Computed values

## amorphous SiO2 surface at a coverage of 4.1 OH per nm², reacted CF2 (inserted into a surface Si-O bond), areal coverage of 0.69 per square nanometer
r2SCAN on r2SCAN+rVV10 geometries results
remark: one small patch, and a learned potential made the glass; the surface is metastable, as it has a lower form; other products may be lower
shift of the vacuum level by the adsorbate (relative to the adsorbate-free surface): 0.34 eV

## RuAl(110) (clean surface), C atom (in CH3S; bonded to 3 H and S) of reacted MeSH (split into CH3S (on Ru) and H (on Ru)), areal coverage of 1.00 per square nanometer
PBEsol ΔSCF on r2SCAN+rVV10 geometries results
remark: its lab check passed, but had no case like this; other products may be lower
core-level C 1s binding energy (from the Fermi level, calibrated to one measured line): 284.43 eV

## NbSi2 (P6222), off-center Cl on the Nb site
LAK + defect scattering theory results
remark: not checked against measurements
residual resistivity in the dilute limit (averaged over directions): 71.2 μΩ cm per at.%

## gaseous SbH2(NiPr2)
PBE0-D3(BJ) results
dipole moment: 0.77 D
HOMO energy: -6.01 eV
calculated HOMO-LUMO gap: 5.58 eV
zero-point energy: 546.6 kJ/mol
standard entropy at 298 K: 447 J/(mol K)
harmonic wavenumber of the strongest infrared band: 1873 cm-1

## rhombohedral LaAlO3 (R-3c), Ru on Al's site
r2SCAN with HSE06 band edges results
remark: the carriers may be the host's own; a charge may not be stable
highest stable charge: 3 e

## gas-phase DEA pathway from Si(GeH3)F3 to the fragment anion GeH3⁻ and its neutral counterpart SiF3
CCSD(T)//ωB97X-D3(BJ) results
remark: not checked against measurements
thermochemical threshold energy at 0 K: 1.81 eV

## gaseous Zn(tBu), name: (tert-butyl)zinc
ωB97X-D3(BJ) results
Hirshfeld charge on the Zn atom: 0.15 e
Hirshfeld charge on the tert-butyl ligand: -0.15 e
Hirshfeld spin population on the Zn atom: 0.63
Hirshfeld spin population on the tert-butyl ligand: 0.38

## bare cubic TaN(100), distorted, surface Ta atom (bonded to H and 5 N; 0.5 Å below the adsorbate-free surface's top heavy atom) beside reacted H2S (split into SH (on Ta) and H (on Ta)), coverage 0.65 per nm²
r2SCAN on r2SCAN+rVV10 geometries results
remark: the thin slab distorts; the surface is metastable, as it has a lower form; other products may be lower
Bader charge of Ta (ground state): 2.02 e
Bader charge of Ta (with the core hole, counting its charge): 1.48 e

## third transition state in the aqueous cleavage of the Si-O bond of Si(NHSiH3)(OSiH3)(OH)-OSiH3 (a cluster model of silicon oxynitride) by water (helped by H3PO4), 3 further explicit waters, etchant at 1 mol/L, associative path; at this point: 2 H transfers
ωB97M-V/SMD//B3LYP-D4 results
Si-O Wiberg bond order (bond to the leaving group): 0.43
intrinsic atomic orbital charge on the central Si: 1.84 e
intrinsic atomic orbital charge on the leaving O: -0.91 e

## zinc blende GaP, Co interstitial defect, μ_i = μ_i(pure element) for every species
HSE06 results
remark: a lower state may be missing; a hybrid suits this metal reservoir poorly; not checked against measurements
formation energy with Fermi level in mid gap: 1.43 eV
most stable charge with Fermi level in mid gap: 1 e
formation energy with Fermi level at valence band top (charge +1): 0.30 eV
formation energy with Fermi level at valence band top (charge 0): 2.15 eV
formation energy with Fermi level at valence band top (charge -1): 4.38 eV

## low-density a-InGaZnO4 (ρ = 5.53 g/cm³), Ga atom (bonded to 4 O at 1.83 to 1.90 Å) (the highest in coupling of 4 such), non-defective cell, melt-quench realization 2
r2SCAN with semicore states results
remark: such values missed their lab check; a learned potential made the glass
quadrupole coupling C_Q of ⁷¹Ga: 25.3 MHz

## anatase TiO2, N atom occupying an O lattice site complexed with a N atom occupying an O lattice site, most stable geometry for each charge state
r²SCAN results
remark: its two charges lie on unlike sites or axes; not checked against measurements
transition level above valence band (+4/+2): 1.80 eV
pressure coefficient of the transition level's height above the valence band (+4/+2): -16 meV/GPa
pressure coefficient of the transition level's depth below the conduction band (+4/+2): 13 meV/GPa

## free-standing (100) slab of polar orthorhombic (Pca21) ZrO2 with 6 cation layers, bulk P along [001], HCl surface density of 2 per 26 Å² on each of the two faces
PBEsol on r2SCAN+rVV10 geometries results
remark: not checked against measurements; sensitive to the arrangement of H
magnitude of the difference between its faces' vacuum levels: 0.00 eV

## amorphous In-Zn oxide (In:Zn = 5:1), In atom (neighbours O at 2.05, 2.06, 2.13 and 2.14 Å; H at 1.92 Å; nearest metal Zn at 3.06 Å; 1.92 Å from the defect) at an O vacancy holding two H (charge +2; as one H on metal and a hydroxyl; the missing O was bonded to 3 In; nearest metals In at 2.1 Å, In at 2.1 Å, In at 2.3 Å, In at 3.4 Å and In at 3.6 Å)
HSE06 on r2SCAN geometries results
remark: such values missed their lab check, which had only other elements; a learned potential made the glass; includes a lasting rearrangement of the glass
quadrupole coupling C_Q of ¹¹⁵In: 125 MHz
field-gradient asymmetry η: 0.79

## CaF2 (Fm-3m), Ca vacancy, charge -2, atom: Ca with 8 F at 2.25 to 2.40 Å, 3.8 Å from the defect
PBEsol ΔSCF on r2SCAN geometries results
remark: such values missed their lab check, which had only other elements
core-level Ca 2p binding-energy shift (relative to the perfect crystal): -1.06 eV

## gas-phase reaction SiH2I2 → SiH2I + I
PBE0-D3(BJ) results
remark: not checked against measurements
reaction enthalpy at 298 K: 292.8 kJ/mol
reaction entropy at 298 K and 1 bar: 137 J/(mol K)